DFT results

a free-standing (111) film of 5 cation layers cut from polar orthorhombic (Pca21) HfO2, polar axis c, with 4 × (O replaced by NH) on each face per 45 Å² cell; r2SCAN+rVV10 (remark: not checked against measurements); d_1,2 (cation layers numbered from the P+ surface) 2.930 Å; d_2,3 (cation layers numbered from the P+ surface) 2.965 Å; d_3,4 (cation layers numbered from the P+ surface) 2.959 Å; d_4,5 (cation layers numbered from the P+ surface) 2.895 Å
free-standing ZrO2 slab (parent phase: monoclinic P21/c, orientation: (111), cation layers: 5), exchange of one O for 2 F on both faces, 4 per face per 49 Å² cell; r2SCAN+rVV10 (remark: not checked against measurements); cation interlayer distance d_1,2, counted from the surface and averaged over the two sides of the slab 2.919 Å; cation interlayer distance d_2,3, counted from the surface and averaged over the two sides of the slab 2.839 Å
a free-standing (100) film of 6 cation layers cut from antipolar orthorhombic (Pbca) Hf0.5Zr0.5O2, indexed on a 10.0 × 5.2 × 5.1 Å cell, Hf and Zr in alternate planes, with 1 × (O replaced by 2 F) on each face per 27 Å² cell; r2SCAN+rVV10 (remark: not checked against measurements); cation interlayer distance d_1,2, counted from the surface and averaged over the two sides of the slab 2.329 Å; cation interlayer distance d_2,3, counted from the surface and averaged over the two sides of the slab 2.700 Å; cation interlayer distance d_3,4, counted from the surface and averaged over the two sides of the slab 2.312 Å